Computed values

GeSi3O8 (#10) (+2% isotropic strain within the (001) plane) was studied in rigid-ion Morse (force field), where its V/N equals 8.8 Å3/atom.